DFT results

Formula & Symmetry & Case & Theory & Cell volume per atom [Å³/atom] \\
\hline
Al2PSb & No. 156 & at a pressure of 4 GPa & SCAN & 23.4 \\
KSbS2 & No. 15 & -1.5% strain applied along the [010] axis & r2SCAN & 29.6 \\